Calculated properties

Q: What does r2SCAN meta-GGA give for SnCd$_3$Ba$_4$ (R$\bar{3}$m)?
A: The net moment is 0.00 μB/atom.